When a C atom (in C6H10; bonded to 3 H and C; one of 2 alike) of reacted 3-hexyne (inserted into a surface Si-N bond) on amorphous Si3N4 with 4.3 NH2 and 4.3 NH per nm² (coverage 0.86 per nm²) is calculated with PBEsol ΔSCF on r2SCAN+rVV10 geometries (remark: not checked against measurements; one small patch, and a learned potential made the glass; the surface is metastable, as it has a lower form; other products may be lower), the core-level C 1s binding-energy shift (relative to C bonded to 3 H and C in gaseous hexyne) is -1.68 eV.
We ran r2SCAN ΔSCF on r2SCAN+rVV10 geometries on a C atom (in C4H8O; bonded to 3 H and C) of reacted butanal (turned into C5H11O (with CH3 from the slab, on Si)) on α-cristobalite SiO2(101) with 2.4 OSiMe3 and 2.4 OH per nm² (coverage 0.61 per nm²) (remark: not checked against measurements; one of several forms of this termination; other products may be lower) and found that its core-level C 1s binding-energy shift (relative to C bonded to 3 H and C in gaseous butanal) is -0.94 eV, its initial-state part of the C 1s shift (relative to C bonded to 3 H and C in gaseous butanal) is -0.36 eV and its final-state (screening) part of the C 1s shift (relative to C bonded to 3 H and C in gaseous butanal) is -0.58 eV.
We ran RPBE ΔSCF on r2SCAN+rVV10 geometries on a C atom (in CO; bonded to O, and to Ir of the surface; one of 2 alike) of reacted Mo(CO)6 (split into C4MoO4 (on Ir) and 2 × CO (on Ir)) on pristine Ir(111) (adsorbed at an areal density of 0.98/nm²) (remark: not checked against measurements; other products may be lower) and found that its core-level C 1s binding-energy shift (relative to C bonded to O and Mo in gaseous hexacarbonylmolybdenum, after adding the adsorbate-free surface's work function) is -1.78 eV.
When C on O's site next to a vacancy of O in α-Al2O3 (R-3c) (charge 0, atom: C with 4 Al at 1.87 to 1.99 Å, part of the defect) is calculated with PBEsol ΔSCF on r2SCAN geometries (remark: such values missed their lab check; less sure, as charge may have moved towards the hole), the core-level C 1s binding-energy shift (relative to C on Al's site at charge +1) is -11.17 eV.
When a C atom (in C4H10Al; bonded to 3 H and C; one of 2 alike) of reacted AlEt3 (split into C4H10Al (on Ge) and C2H5 (on Si)) on Si0.5Ge0.5(100)-(2×1), with one H on each dimer atom (coverage 0.82 per nm²) is calculated with PBEsol ΔSCF on r2SCAN+rVV10 geometries (remark: not checked against measurements; one random arrangement of the alloy; other products may be lower), the core-level C 1s binding-energy shift (relative to C bonded to 3 H and C in gaseous AlEt3) is -0.90 eV.
We ran PBEsol ΔSCF on r2SCAN+rVV10 geometries on a C atom (bonded to 2 H and C, and to 3 Mo of the surface) of intact adsorbed C2H4 on pristine Mo(110) (adsorbed at an areal density of 0.89/nm²) (remark: not checked against measurements; at best metastable, as a reacted form is lower) and found that its core-level C 1s binding-energy shift (relative to C bonded to 2 H and C in gaseous C2H4, after adding the adsorbate-free surface's work function) is -1.71 eV.
We ran r2SCAN ΔSCF on r2SCAN+rVV10 geometries on a C atom (in CH3; bonded to 3 H, and to 3 Ru of the surface) of reacted Hf(MeCp)2Me(OMe) (split into C13H17HfO (on Ru) and CH3 (on Ru)) on pristine Ru(0001) (adsorbed at an areal density of 0.63/nm²) (remark: not checked against measurements; other products may be lower) and found that its core-level C 1s binding-energy shift (relative to C bonded to 3 H and Hf in gaseous Hf(MeCp)2Me(OMe), after adding the adsorbate-free surface's work function) is 1.13 eV, its initial-state part of the C 1s shift (relative to C bonded to 3 H and Hf in gaseous Hf(MeCp)2Me(OMe), after adding the adsorbate-free surface's work function) is 3.81 eV and its final-state (screening) part of the C 1s shift (relative to C bonded to 3 H and Hf in gaseous Hf(MeCp)2Me(OMe), after adding the adsorbate-free surface's work function) is -2.68 eV.
When a C–H defect pair (C(Si)–H(i)) in 4H-SiC (4H polytype, charge -1, on the Si site with 4 C at 1.88 to 1.89 Å, atom: C with 3 Si at 1.78 Å, 1.6 Å from the defect) is calculated with r2SCAN ΔSCF (remark: such values missed their lab check), the core-level C 1s binding-energy shift (relative to the same site in the perfect crystal) is -2.21 eV, the core-level C 1s binding-energy shift (relative to the mean over C's sites in the perfect crystal) is -2.24 eV, the initial-state part of the C 1s shift (relative to the same site in the perfect crystal) is -1.99 eV and the final-state (screening) part of the C 1s shift (relative to the same site in the perfect crystal) is -0.22 eV.